Calculated properties

Task: estimate the GGA-PBEsol result for KRb3SeSO6 (P3m1).
Answer: shear modulus (Hill average) 10.89 GPa, Young's modulus (Hill average) 28.73 GPa, elastic constant C11 51.99 GPa, elastic constant C12 20.68 GPa, elastic constant C13 16.51 GPa and elastic constant C33 33.87 GPa

Task: estimate the SevenNet-l3i5 (machine-learned potential) result for VScB4 (Immm).
Answer: shear modulus (Hill average) 157.8 GPa, Young's modulus (Hill average) 384.7 GPa, Poisson's ratio (Hill average) 0.219, longitudinal speed of sound in a polycrystal 10.01 km/s, transverse speed of sound in a polycrystal 6.002 km/s and elastic Debye temperature 957.8 K